DFT results

| Compound | System | Functional | Remark | Bond dissociation energy at 0 K [eV] |
|---|---|---|---|---|
| the gas-phase dissociation CrO2Cl(NH2) → CrOCl(NH2) + O | - | r²SCAN-D4//ωB97X-D3(BJ) | not checked against measurements; the double hybrid and the other functionals disagree | 5.17 |
| gas-phase dissociation MgCl(NEt2) → Mg(NEt2) + Cl | - | PBE0-D3(BJ)//ωB97X-D3(BJ) | not checked against measurements | 4.79 |
| gas-phase dissociation HfCl3(acac) → HfCl3 + acac | acac: acetylacetonato | B2GP-PLYP-D3(BJ)//ωB97X-D3(BJ) | not checked against measurements | 5.80 |
| the gas-phase dissociation Ti(OiPr)3 → Ti(OiPr)2 + OiPr | - | r²SCAN-D4//ωB97X-D3(BJ) | not checked against measurements | 4.66 |
| gas-phase dissociation SiMe2(NHtBu) → SiMe(NHtBu) + CH3 | - | ωB97M-V//ωB97X-D3(BJ) | not checked against measurements | 1.92 |
| vapor-phase InH2(NH2) splitting into neutral InH2 and NH2 fragments | - | PBE0-D3(BJ)//ωB97X-D3(BJ) | not checked against measurements | 3.16 |
| gas-phase dissociation Al(tBu)Cl2 → Al(tBu)Cl + Cl | - | ωB97M-V//ωB97X-D3(BJ) | not checked against measurements | 5.11 |
| gas-phase dissociation SiF3(OPh) → SiF3 + OPh | - | PBE0-D3(BJ)//ωB97X-D3(BJ) | not checked against measurements | 4.33 |
| gas-phase dissociation RuCpCl(CO) → RuCp(CO) + Cl | - | ωB97M-V//ωB97X-D3(BJ) | not checked against measurements | 4.05 |
| gas-phase bond fission of SbOF3 yielding SbOF2 + F | - | B2GP-PLYP-D3(BJ)//ωB97X-D3(BJ) | not checked against measurements | 3.74 |
| gas-phase bond fission of CoOF2 yielding CoOF + F | - | B2GP-PLYP-D3(BJ)//ωB97X-D3(BJ) | not checked against measurements | 3.15 |
| the gas-phase dissociation PH2(NHtBu) → PH(NHtBu) + H | - | B2GP-PLYP-D3(BJ)//ωB97X-D3(BJ) | not checked against measurements | 3.08 |
| gas-phase dissociation As(vinyl)2 → As(vinyl) + C2H3 | - | B2GP-PLYP-D3(BJ)//ωB97X-D3(BJ) | not checked against measurements | 3.06 |
| gas-phase dissociation GaMe(SH) → Ga(SH) + CH3 | - | r²SCAN-D4//ωB97X-D3(BJ) | not checked against measurements | 1.17 |
| gas-phase bond fission of SiH2(OSiH3) yielding SiH(OSiH3) + H | - | B2GP-PLYP-D3(BJ)//ωB97X-D3(BJ) | not checked against measurements | 2.44 |
| gas-phase dissociation MoCl4(NCMe)2 → MoCl4(NCMe) + MeCN | NCMe: acetonitrile | B2GP-PLYP-D3(BJ)//ωB97X-D3(BJ) | not checked against measurements | 0.56 |